First-principles data

r2SCAN+rVV10 predicts that CF3COOH at the OH-terminated 4H-SiC(0001) surface, one OH per topmost Si (undissociated, 1.02 molecules/nm²) (remark: an idealized termination) has a minimum H···O distance of the O–H···O hydrogen bonds donated by the adsorbate of 1.58 Å, a largest Δd(O-H) on adsorption of 0.041 Å, a largest Δd(C-O) on adsorption of -0.026 Å and a largest Δd(C-F) on adsorption of 0.007 Å.
r2SCAN+rVV10 gives HfCp2Cl2 adsorbed on hydroxylated anatase TiO2(001), with 4.7 terminal OH per nm² (undissociated, 0.78 molecules/nm²) (remark: the real surface's reconstruction is left out) a minimum H-bond length, surface O-H···Cl (H···acceptor distance) of 2.11 Å, a largest Δd(Hf-Cl) on adsorption of 0.077 Å, a largest Δd(Hf-C) on adsorption of -0.067 Å and a maximum adsorption-induced C–C bond length change of 0.015 Å.
r2SCAN+rVV10 gives SiMe3(NEt2) adsorbed on amorphous Si2N2O with 1.7 NH2, 3.4 OH and 3.4 NH per nm² (undissociated, 0.85 molecules/nm²) (remark: one small patch, and a learned potential made the glass; the surface is metastable, as it has a lower form) a minimum H-bond length, surface O-H···N (H···acceptor distance) of 1.86 Å, a largest Δd(Si-N) on adsorption of 0.033 Å and a largest Δd(C-N) on adsorption of 0.019 Å.
r2SCAN+rVV10 predicts that SnCl4 on NH-terminated TiN(111), with 1 ML NH in the next-layer N sites (undissociated, 1.08 molecules/nm²) (remark: an idealized termination; at best metastable, as a reacted form is lower in r2SCAN+rVV10) has a minimum H-bond length, surface N-H···Cl (H···acceptor distance) of 2.09 Å and a largest Δd(Sn-Cl) on adsorption of 0.386 Å.
r2SCAN+rVV10 predicts that H2O2 on fluorinated alpha-Al2O3(0001) with 15.3 bridge-bonded F per nm² (undissociated, 0.73 molecules/nm²) has a shortest O-H···F hydrogen bond length, from adsorbate H to acceptor F of 2.17 Å, a largest Δd(O-H) on adsorption of 0.003 Å and a maximum adsorption-induced O–O bond length change of -0.001 Å.
r2SCAN+rVV10 predicts that MeOH adsorbed on Si(100)-(2×1), with one OH and one H on each dimer, and every OH on the same side of the row (undissociated, 0.85 molecules/nm²) has a shortest H-bond distance r(H···O), surface-donated of 1.65 Å, a largest Δd(O-H) on adsorption of 0.016 Å, a largest Δd(C-H) on adsorption of -0.007 Å and a largest Δd(C-O) on adsorption of 0.006 Å.
r2SCAN+rVV10 predicts that N2H4 adsorption complex on hydroxylated wz-ZnO(10-10) (3.0 terminal OH/nm², 3.0 bridging OH/nm², 3.0 H2O/nm²) (undissociated, 0.75 molecules/nm²) has a minimum H-bond length, surface O-H···N (H···acceptor distance) of 1.64 Å, a largest Δd(N-H) on adsorption of 0.005 Å and a maximum adsorption-induced N–N bond length change of 0.004 Å.
r2SCAN+rVV10 gives HF/GaN(10-10)-(NH2,H) with one NH2 on every top Ga and one H on every top N (undissociated, 1.01 molecules/nm²) (remark: at best metastable, as a reacted form is lower in r2SCAN+rVV10) a shortest F-H···N hydrogen bond length, from adsorbate H to acceptor N of 1.44 Å and a largest Δd(F-H) on adsorption of 0.116 Å.
r2SCAN+rVV10 predicts that aniline adsorbed on α-cristobalite SiO2(101) with 4.9 Si-CH3 per nm² (undissociated, 0.61 molecules/nm²) has a shortest N-H···O hydrogen bond length, from adsorbate H to acceptor O of 2.26 Å.
r2SCAN+rVV10 gives 1,2,4-triazole adsorbed on β-Si3N4(0001) with 6.0 F and 6.0 NH per nm² (coverage 0.67 per nm², intact) a shortest N-H···F hydrogen bond length, from adsorbate H to acceptor F of 2.00 Å, a largest Δd(C-N) on adsorption of -0.005 Å, a largest Δd(N-H) on adsorption of 0.004 Å and a maximum adsorption-induced N–N bond length change of 0.003 Å.
r2SCAN+rVV10 predicts that HBr on θ-TaN(0001) carrying a complete NH overlayer in the lattice sites of the next N layer (undissociated, 1.12 molecules/nm²) (remark: an idealized termination; at best metastable, as a reacted form is lower in r2SCAN+rVV10) has a shortest Br-H···N hydrogen bond length, from adsorbate H to acceptor N of 2.31 Å and a largest Δd(Br-H) on adsorption of 0.047 Å.
r2SCAN+rVV10 predicts that iPrOH adsorbed on AlN(0001), with NH2 on three in four of the top Al atoms and NH3 on the rest (undissociated, 1.00 molecules/nm²) (remark: the slab has an unscreened polarization field) has a shortest O-H···N hydrogen bond length, from adsorbate H to acceptor N of 1.89 Å and a largest Δd(O-H) on adsorption of 0.022 Å.